DFT results

Compound	Case	Functional	Remark	Stable charge with the Fermi level at the VBM of β-Ga2O3 [e]	Stable charge with the Fermi level at the CBM of β-Ga2O3 [e]
an O vacancy with added 2 H near the interface of amorphous Al2O3 on β-Ga2O3(-201)	1.1 Å into the β-Ga2O3 from interface 1	HSE06 hybrid DFT	one site in one model; shallow levels aren't counted; the passivant doesn't stay bonded at the defect; includes a wider rearrangement of the stack	4	2